Calculated properties

When InAlPAs (Pm, #6) (uniaxial [010] strain of +3%) is calculated with DFT-r2SCAN, the theoretical energy gap is 1.4 eV.

When intermetallic HfCrW (Imma, #74) is calculated with SevenNet-0 (machine-learned potential), the Hill-averaged shear modulus GH is 45.27 GPa and the modulus of elasticity (Hill average) is 126.4 GPa.

When the scandium indium nitride ScInN₂ (R-3m, #166) is calculated with DFT (LDA) (remark: without LO-TO splitting), the top zone-centre optical mode is 597 cm-1.

When intermetallic FeCoPtNi (Pmmm, #47) is calculated with DFT (LDA), the mean density of states in a window of roughly ±0.2 eV centred on EF is 0.792 states/eV per atom, the spin polarization around the Fermi energy is -32.82 % and the maximum local spin moment is 2.778 μ_B.

We ran HSE06@PBE on Mo₄Se₇S (Cm, #8) and found that its theoretical energy gap is 1.1 eV.

When the gold gallium silicide Au₆GaSi₂ (P-62m, #189) is calculated with PET-OMat-S (machine-learned potential), the average volume per atom is 17 Å³ per atom.

We ran RPBE on the yttrium gallium aluminum nitride Y₆GaAlN₈ (C2/m, #12) (remark: doubtful: it includes the strain energy of another functional's geometry) and found that its formation energy is -1.4 eV per atom.

When half-Heusler NdPdBi is calculated with DFT-PBE (remark: not the ground state), the formation energy is -0.9 eV per atom.